Calculated properties

Task: estimate the DFT (r2SCAN) result for Fe2NiIr in Cmmm.
Answer: average Bader charge of Fe 0.60 e, average Bader charge of Ni -0.21 e and average Bader charge of Ir -0.98 e

Task: estimate the DFT (r2SCAN) result for ThAl2 in P6/mmm.
Answer: absorptive part of the interband relative permittivity at 0.5 eV 61, absorptive part of the interband relative permittivity at 0.75 eV 43, absorptive part of the interband relative permittivity at 1 eV 40, absorptive part of the interband relative permittivity at 1.25 eV 37, absorptive part of the interband relative permittivity at 1.5 eV 36 and absorptive part of the interband relative permittivity at 2 eV 23

Q: What does DFT (r2SCAN) give for HfTi2C3 in Immm?
A: The magnitude of e²qQ/h at the Ti site is 4.89 MHz and the max. NQR freq. (Ti) is 1.04 MHz.

Task: estimate the DFT (r2SCAN) result for CaZr4O9 in C2/m.
Answer: electron mass parallel to the b-axis 0.55 m_0 and electron effective mass along the c axis 2.3 m_0

Task: estimate the DFT (r2SCAN) result for Ti4SnC2Bi in P-6m2.
Answer: occupation n_2p per C atom 3.4, DOS-weighted average of E − EF over occupied C 2p states -3.73 eV, occupation n_6s per Bi atom 1.8, DOS-weighted average of E − EF over occupied Bi 6s states -11.95 eV and occupation n_6p per Bi atom 3.5

Task: estimate the DFT (r2SCAN) result for Sr3Ag2Sn in Cmmm.
Answer: formation energy per atom -0.42 eV atom⁻¹

Task: estimate the DFT (r2SCAN) result for BaAu3GaAl in Cmcm.
Answer: mean Ba Bader volume 28.8 Å3, mean Au Bader volume 31.7 Å3, mean Ga Bader volume 16.4 Å3 and mean Al Bader volume 8.0 Å3

Task: estimate the r²SCAN+rVV10 result for K3Er3SnS8 in R-3m (remark: 4f levels left out).
Answer: computed smallest direct gap 1.02 eV, computed Eg (with SOC) 0.97 eV and computed direct band gap with SOC 0.97 eV

Task: estimate the DFT (r2SCAN) result for Ag4InGa in Cmcm.
Answer: formation energy per atom 0.00 eV atom⁻¹

Task: estimate the DFT (r2SCAN) result for Dy3Cu4Ge4 in Immm.
Answer: bulk modulus B 109 GPa

Task: estimate the r²SCAN+rVV10 result for Cs2KLuI6 in Fm-3m.
Answer: electron effective mass mn* (density of states) 4.0 m_0, electron effective density of states (Nc) at room temperature 2e+20 cm⁻³, energy separation between the two lowest conduction bands 0.00 eV, mh 1.6 m_0, hole DOS mass mdh 6.0 m_0 and effective valence band density of states (300 K) 3.6e+20 cm⁻³

Q: What does DFT (r2SCAN) give for austinite (calcium zinc arsenate hydroxide)?
A: The electron effective mass mn* (density of states) is 0.43 m_0, the electron effective density of states (Nc) at room temperature is 7e+18 cm⁻³, the energy separation between the two lowest conduction bands is 1.34 eV, the mh is 2.9 m_0, the hole DOS mass mdh is 5.8 m_0 and the effective valence band density of states (300 K) is 3.5e+20 cm⁻³.